Calculated properties

crystal, case, functional, remark, initial-state O 1s binding-energy shift (relative to its element's mean in the defect-free film) [eV], initial-state O 1s binding-energy shift (relative to the same atom without the defect) [eV]
a-In–Ga–Zn–O with cation ratio In:Ga:Zn = 4:1:1, "O atom (bonded to 3 In; 3.99 Å from the defect) at interstitial H (charge -1; as a hydroxyl; nearest metals In at 2.4 Å, Ga at 2.5 Å, In at 2.5 Å, In at 2.6 Å and Zn at 2.7 Å)", r2SCAN, "not checked against measurements; a learned potential made the glass; it may ionize in a larger cell; metals trap two of the electrons, and in HSE06 such forms are almost never as stable as charge +1; includes a lasting rearrangement of the glass; without the cell's charged background, about 0.2 eV higher per unit of positive charge; with the core hole its sign may differ", 0.17, 0.25
In-Ga-O in the amorphous phase (In:Ga at. ratio 2:1), "O atom (bonded to 3 In and 1 Ga; 2.74 Å from the defect) at an O vacancy with one H 4.1 Å away (charge -1; as H on metal; the missing O was bonded to 1 In and 2 Ga; the metals nearest to the vacant site are In at 1.6 Å, In at 1.6 Å, In at 2.9 Å, In at 3.2 Å and Ga at 3.5 Å)", r2SCAN, "not checked against measurements; a learned potential made the glass; metals trap two of the electrons, and in HSE06 such forms are almost never as stable as charge +1; without the cell's charged background, about 0.2 eV higher per unit of positive charge; with the core hole its sign may differ", 0.35, -0.04
Ga-Zn-O in the amorphous phase (Ga:Zn at. ratio 5:1), "O atom (bonded to 3 Ga; 3.73 Å from the defect) at an O vacancy holding two H (charge +2; as one H on metal and a hydroxyl; the missing O was bonded to 3 Ga; nearest metals Ga at 1.6 Å, Ga at 2.6 Å, Ga at 3.0 Å, Ga at 3.3 Å and Ga at 3.3 Å)", r2SCAN, "not checked against measurements; a learned potential made the glass; without the cell's charged background, about 0.2 eV higher per unit of positive charge; with the core hole its sign may differ", 0.05, 0.30
a-In–Ga–Zn–O with cation ratio In:Ga:Zn = 2:1:2, "O atom (bonded to 1 In and 2 Ga; to 2 In and 2 Ga without the defect; 3.69 Å from the defect) at interstitial H (charge -1; as H on metal; nearest metals In at 1.8 Å, In at 2.2 Å, Ga at 2.7 Å, Zn at 2.8 Å and Ga at 2.9 Å)", r2SCAN, "not checked against measurements; a learned potential made the glass; usually not the lowest form at this charge; without the cell's charged background, about 0.2 eV higher per unit of positive charge; with the core hole its sign may differ", 0.07, -0.15
amorphous Ga-Zn oxide (Ga:Zn = 1:5), "O atom (of a hydroxyl; neighbours Ga at 1.93 Å (which has 4 O), Zn at 2.07 Å (4 O), Zn at 2.31 Å (5 O); H at 0.969 Å; 0.97 Å from the defect) at interstitial H (charge +1; as a hydroxyl; nearest metals Ga at 2.5 Å, Zn at 2.6 Å, Zn at 2.9 Å, Zn at 2.9 Å and Zn at 3.0 Å)", r2SCAN, "not checked against measurements; a learned potential made the glass; without the cell's charged background, about 0.2 eV higher per unit of positive charge; with the core hole its sign may differ", 1.42, 1.87
a-In–Ga–Zn–O with cation ratio In:Ga:Zn = 2:3:1, "O atom (bonded to 3 In and 1 Zn; 3.23 Å from the defect) at an O vacancy (charge 0; the missing O was bonded to 1 In and 2 Ga; nearest metals In at 1.6 Å, Ga at 1.8 Å, Ga at 2.1 Å, In at 2.9 Å and In at 3.6 Å)", r2SCAN, not checked against measurements; a learned potential made the glass; with the core hole its sign may differ, -0.30, -0.01
amorphous In-Ga-Zn oxide (In:Ga:Zn = 1:3:6), "O atom (bonded to 2 Ga; to 2 Ga and 1 Zn without the defect; 1.68 Å from the defect) at interstitial H (charge -1; as a hydroxyl; nearest metals Zn at 2.4 Å, Zn at 2.4 Å, Ga at 2.6 Å, In at 2.7 Å and Ga at 3.0 Å)", r2SCAN, "not checked against measurements; a learned potential made the glass; metals trap two of the electrons, and in HSE06 such forms are almost never as stable as charge +1; includes a lasting rearrangement of the glass; without the cell's charged background, about 0.2 eV higher per unit of positive charge; with the core hole its sign may differ", -0.02, -0.47
In-Ga-O in the amorphous phase (In:Ga at. ratio 1:2), "O atom (bonded to 1 In and 2 Ga; 2.57 Å from the defect) at an O vacancy holding one H (charge -1; as H on metal; the missing O was bonded to 3 Ga; nearest metals Ga at 2.0 Å, Ga at 2.0 Å, Ga at 2.6 Å, In at 3.2 Å and Ga at 3.3 Å)", r2SCAN, "not checked against measurements; a learned potential made the glass; metals trap two of the electrons, and in HSE06 such forms are almost never as stable as charge +1; without the cell's charged background, about 0.2 eV higher per unit of positive charge; with the core hole its sign may differ", -0.17, -0.37